formula; space group; case; theory; remark; result
ZrWMoN2; Cc; (010) surface, 7.8 Å slab; r²SCAN; -; "mean distance to the nearest neighbour 2.069 Å; distance between the film's outermost nuclei 7.070 Å; shortest distance between two atoms 1.977 Å"
La5Ga2; C2/c; (001) surface, 13.0 Å film; GGA-PBEsol; -; work function 3.1 eV
SrAg2Zn2; P4/nmm; (100) surface, 4.5 Å film; HSE; doubtful; work function 3.4 eV
Mg2Au3Cu; Cmmm; -; GGA-PBEsol; -; bulk modulus 111 GPa
Ba2Sr8Mg; C2/m; (110) surface, 6.1 Å slab; HSE; -; density of states within about 0.2 eV of the Fermi level 1.145 states/eV per atom
Pd2AuZn6; P-62m; (10-10) surface, 6.4 Å slab; TM; -; density of states within about 0.2 eV of the Fermi level 0.415 states/eV per atom
BaMgAsH; P3m1; (11-20) surface, 4.5 Å slab; HSE; -; calculated band gap 2.0 eV
SrMg2N2; P4mm; neutral Li interstitial, 30-atom cell, from the pure elements; revTPSS; doubtful: it includes the strain energy of another functional's geometry; formation energy 0.9 eV
Ca2SbAt; R-3m; sulfur incorporated on the astatine sublattice (S_At), 1-in-7 replacement; LMBJ; -; "calculated widest gap near the Fermi level 1.450 eV; calculated gap between filled and empty levels 0.000 eV"
ordered LiBa0.5Ca0.5P; P-3m1; (11-20) surface, 4.4 Å slab; r2SCAN+SOC; doubtful: it includes the strain energy of another functional's geometry; surface energy 0.7 J/m²
Hf5Zn3; P4/mmm; (110) surface, 6.8 Å slab; r²SCAN; -; "mean distance to the nearest neighbour 2.806 Å; distance between the film's outermost nuclei 4.842 Å; shortest distance between two atoms 2.742 Å"
VCo8; I4/mmm; neutral interstitial hydrogen (H_i), supercell of 27 atoms; GGA-PBEsol; doubtful; "density of states within about 0.4 eV of the Fermi level 1.181 states/eV per atom; spin polarisation near the Fermi level -45.83 %; net spin moment of the cell 28.61 μB; largest spin moment on one atom 1.404 μB"
VNiPtSi3; I2_12_12_1; -; GGA-PBEsol; -; "density of states within about 0.4 eV of the Fermi level 0.662 states/eV per atom; spin polarisation near the Fermi level 26.84 %; largest spin moment on one atom 0.470 μB; energy of mixing from VNi2Si3 and VPt2Si3 in the P-4m2 structure 11.83 meV/atom"
Au3Sb; Pmmn; -; GGA-PBEsol; -; volume 19 Å³ per atom
Rb2PdSe2; Immm; (100) surface, 7.6 Å film; revTPSS; -; ionization energy 2.8 eV
SrMgAl3; I-4m2; neutral vacancy on the aluminum sublattice (V_Al) (4-fold site), supercell of 45 atoms; optB88-vdW; -; density of states within about 0.4 eV of the Fermi level 0.360 states/eV per atom
AuCu4In; F-43m; neutral vacancy on the copper sublattice (V_Cu), 24-atom cell, μi = μi(pure element); WC; doubtful: it includes the strain energy of another functional's geometry; formation energy 1.0 eV
V3Co2Ga2; R-3m; tantalum incorporated on the vanadium sublattice (Ta_V) (next to 4 Co, 6 Ga and 4 V), 1-in-12 replacement; PBEsol+DMFT; -; "largest lasting moment of a d shell in the paramagnet 0.504 μB; largest instantaneous moment of a d shell 1.907 μB"
TaIrCo; P63/mmc; -; GAM; -; formation energy -0.3 eV per atom
MgZrGe2O7; C2; neutral interstitial hydrogen (H_i), 33-atom cell, μi = μi(pure element); r²SCAN; -; formation energy 2.5 eV
LuAuIn; P31m; Ga substituting for Au (next to 3 In and 6 Lu), 1 in 9; r2SCAN+SOC; -; density of states within about 0.4 eV of the Fermi level 0.333 states/eV per atom
Ti5Mo; P-1; (001) surface, 13.2 Å slab; GGA-PBEsol; -; density of states within about 0.2 eV of the Fermi level 1.506 states/eV per atom
CsAcS2; R-3m; (11-20) surface, 11.1 Å slab; r2SCAN+rVV10; -; electron affinity 1.6 eV
rocksalt barium oxide; -; silicon incorporated on the oxygen sublattice (Si_O), 1-in-27 replacement; HSE; doubtful: it includes the strain energy of another functional's geometry; substitution energy 8.3 eV